Calculated properties

P-42m AgIn5Se8(001) covered by Fm-3m MgO(100) was studied in r2SCAN+rVV10, where its ideal work of separation (W_sep) equals 0.430 J m⁻², its shortest interatomic distance across the interface equals 2.38 Å and its interface dipole equals -0.321 eV.
Within r2SCAN+rVV10, Fm-3m Pt(111) on P212121 ZnO2H2(001), fit 2 (remark: this method failed a lab check: work of separation) is found to have an ideal work of separation (W_sep) of 1.39 J m⁻².
I-42m Zr3GeO8(001) covered by I-42m Cu2ZnGeS4(001) was studied in r2SCAN+rVV10, where its ideal work of separation (W_sep) equals 0.871 J m⁻², its shortest interatomic distance across the interface equals 2.07 Å and its interface dipole equals 0.546 eV.
Within r2SCAN+rVV10, I41/amd Sn(101) on Fm-3m NdS(100), fit 2 is found to have an ideal work of separation (W_sep) of 1.07 J m⁻², a shortest interatomic distance across the interface of 3.21 Å and a work function difference (Sn minus NdS) of 2.00 eV.
Within r2SCAN+rVV10, Pnma Ca2Si(001) covered by P2_1 HfZrO4(001) [ferroelectric hafnia (100)], lattice match 2 is found to have an ideal work of separation (W_sep) of 1.29 J m⁻², a shortest interatomic distance across the interface of 2.31 Å and an interface dipole of 1.20 eV.
Within r2SCAN+rVV10, F-43m BeTe(110) covered by P6_3/mmc Hf(10-11) (remark: this method failed a lab check: work of separation) is found to have an ideal work of separation (W_sep) of 1.86 J m⁻².
Within r2SCAN+rVV10, the interface between Al3Sc(111) and ThO2(111) (remark: this method failed a lab check: a work of adhesion's change between two substrates) is found to have a separation work of 0.980 J m⁻², an adhesion work (no more than twice the surface energy of the metal) of 0.977 J m⁻² and a θ_c of 110 deg.
F-43m InAs(110) covered by R-3m Sr2NI(10-14) was studied in r2SCAN+rVV10, where its ideal work of separation (W_sep) equals 0.591 J m⁻², its shortest interatomic distance across the interface equals 2.19 Å and its interface dipole equals -1.22 eV.
I23 Bi12SiO20(110) covered by Im-3m Ta(110) was studied in r2SCAN+rVV10 (remark: this method failed a lab check: work of separation), where its ideal work of separation (W_sep) equals 3.62 J m⁻².
Within r2SCAN+rVV10, I4/mmm SnF4(001) on P4/nmm LaOF(001) is found to have an ideal work of separation (W_sep) of 0.839 J m⁻², a shortest interatomic distance across the interface of 2.72 Å and an interface dipole of 0.184 eV.
Within r2SCAN+rVV10, Nb(110) on S-ended Ti2SC(0001) (211 MAX structure) is found to have a separation work of 3.40 J m⁻², an adhesion work (no more than twice the surface energy of the metal) of 3.40 J m⁻², a θ_c of 68.2 deg and an interfacial distance of 1.99 Å.
F-43m AlAs(110) on P63/mmc K3P(10-10) was studied in r2SCAN+rVV10, where its ideal work of separation (W_sep) equals 0.484 J m⁻², its shortest interatomic distance across the interface equals 2.46 Å and its interface dipole equals 2.46 eV.